First-principles data

## Cs2 Cu1 K3 O2 Te1 (space group P-4m2)
MACE-MPA-0 (machine-learned potential) results
volume per atom: 33.9 Å^3/atom

## strontium indium titanium oxide SrIn2TiO6 (space group R32), same cell size and shape as SrLa2TiO6
BLYP results
orientationally averaged effective hole mass (harmonic average): 0.772 m_0

## barium zirconium tin selenide Ba2ZrSnSe6 (space group P4/mmm)
RPBE results
density of states N(E) averaged over approximately E_F ± 0.2 eV: 0.387 states/eV per atom

## cubic perovskite KSnI3 (space group Pm-3m)
PET-OMAD-S (machine-learned potential) results
volume per atom: 45.3 Å^3/atom

## InB2N3 (space group P3m1)
PBEsol results
bulk elastic modulus: 232 GPa

## Cd2 S1 Se1 (space group P3m1)
HSE06 results
computed bandgap energy: 1.64 eV

## S3 Se1 Ti2, atomically thin sheet
rVV10 results
remark: doubtful
density of states N(E) averaged over approximately E_F ± 0.2 eV: 0.154 states/eV per atom

## Ga2 S2 Se1 (space group P-3m1)
PBE+D3(BJ) results
remark: doubtful
average nearest-neighbor distance: 2.334 Å
shortest Ga–X distance (X in the first shell): 2.315 Å

## TaNbN2 (space group Pmm2), at 3 GPa
PBEsol results
density of states N(E) averaged over approximately E_F ± 0.2 eV: 0.067 states/eV per atom

## InAl3N4 (space group Pm), +1.5% biaxial strain in the (001) plane
PBE results
cell length a: 5.312 Å
lattice constant b: 3.269 Å
cell parameter along the c axis: 5.577 Å
D_calc: 4.318 g/cm³
average nearest-neighbor distance: 1.939 Å
shortest Al–X distance (X in the first shell): 1.858 Å

## C5 Si4 Ta1 (space group R3m)
PET-OMat-S (machine-learned potential) results
formation enthalpy: -0.11 eV per atom

## intermetallic GdRu4Ga8 (space group I4/mmm), biaxially strained by +1.5% in the (001) plane
PBEsol results
strain along the (001) plane normal: -1.645 %

## vanadium niobium carbide VNb5C6 (space group R32), at 3 GPa
r²SCAN results
cell length a: 5.228 Å
cell parameter along the c axis: 16.93 Å
D_calc: 7.304 g/cm³
average nearest-neighbor distance: 2.202 Å
V-site bond length averaged over the 6 nearest neighbours: 2.198 Å

## yttrium oxide Y2O3 (space group R3m), at 2 GPa
SevenNet-0 (machine-learned potential) results
enthalpy relative to the R-3c phase: 77.93 meV/atom

## Tl (space group P63/mmc), under biaxial strain of +1% in the (0001) plane, other dimensions fixed
r²SCAN results
remark: doubtful: the k-mesh, or the interpolation on it, may be too coarse
lowest ω_opt(Γ) (< 0 if imaginary): 30.56 cm⁻¹

## C1 Ge2 Si1 (space group P-6m2)
LDA results
remark: doubtful: it relaxed to a cell whose proportions differ from the given one's by over 8%
volume per atom: 19.4 Å^3/atom

## anduoite (RuAs2)
MACE-MPA-0+D3(BJ) (machine-learned potential) results
G_VRH: 113.8 GPa
modulus of elasticity (Hill average): 283.3 GPa
ν_H: 0.245
longitudinal wave velocity of the polycrystalline aggregate: 6.344 km/s
transverse acoustic velocity v_T in polycrystalline form: 3.687 km/s
Debye temperature derived from elastic moduli: 477.5 K

## intermetallic CoCuAl2 (space group P4/mmm), at 5 GPa
PBEsol results
volume per atom: 11.7 Å^3/atom

## zinc tin oxide ZnSnO3 (space group R3c), under biaxial strain of -3.6% in the (0001) plane, other dimensions fixed
PBE results
electron effective mass: 0.21 m_0

## Ge1 Sn2 Te3 (space group P-3m1), +0.8% uniaxial deformation along [1-100]
HSE06@PBE results
computed lowest direct bandgap: 0.359 eV

## ZrWC2 (space group P-6m2)
revPBE results
formation enthalpy: -0.15 eV per atom

## HfZrSe4, sheet, +2.4% uniaxial strain in its plane, at right angles to a shortest lattice vector
HSEsol results
E_vac − E_CBM: 4.99 eV

## ZrTa2IrCo8 (space group Cm)
PET-OMat-S (machine-learned potential) results
volume per atom: 12.7 Å^3/atom

## cobalt palladium germanide CoPdGe2 (space group Pmn21), -1.5% uniaxial deformation along [100]
PBE results
density of states N(E) averaged over approximately E_F ± 0.2 eV: 0.378 states/eV per atom